monoclinic PdAuIn$_{3}$ (P2/c, No. 13), 2:2 superlattice by r²SCAN → avg. distance from Pd to its 11 NNs 2.933 angstrom, avg. distance from Au to its 11 NNs 3.017 angstrom
orthorhombic CoNiPdInSb (Pmc2$_{1}$, No. 26), 2:2 superlattice by PBEsol → avg. distance from Pd to its 11 NNs 2.771 angstrom